Calculated properties

[PBEsol] BaPt₂As₂ [I4/mmm, no. 139], P_As defect, 1 in 10: substitution energy E_sub = -0.23 eV
[PBEsol] Y2IrNi [P21/m], (100) surface, 5.2 Å film: γ_surf = 1.04 J/m2
[HSE06] PdNi4AlP [P4/mmm]: D(E) averaged from about 0.4 eV below to about 0.4 eV above EF = 0.139 states/eV per atom
[SOGGA] CsK₃Mg₂Pb₂ [Pm, no. 6], Sc_Mg defect, 1 in 8 (remark: doubtful: it includes the strain energy of another functional's geometry): substitution energy E_sub = 1.11 eV
[r2SCAN] CoPd [P3m1, no. 156]: unit-cell parameter a = 2.668 angstrom, lattice constant c = 12.77 angstrom
[PBEsol] WRu₂ [I4₁/amd, no. 141]: second-order elastic constant C33 = 467.0 GPa, second-order elastic constant C44 = 169.0 GPa, ν_VRH = 0.312, longitudinal sound velocity vl (polycrystalline) = 5.902 km s⁻¹, aggregate shear-wave velocity VS = 3.085 km s⁻¹, elastic-constant Debye temperature TD = 424.8 K
[r2SCAN] Hg3Zn3S4Te2 [Cm]: V/N = 25.7 Å³/atom
[PET-MAD-S 1.6 (machine-learned potential)] RaPo3 [P4/mbm]: formation energy = -0.87 eV/atom